DFT results

Zn-Hf co-doped wurtzite AlN with 8.33% Zn and 8.33% Hf on the cation sites, stress-free, one quasi-random Al40Zn4Hf4N48 cell | r2SCAN+rVV10 (remark: this method missed its lab check) | electromechanical coupling coefficient k_t²: 8.7 %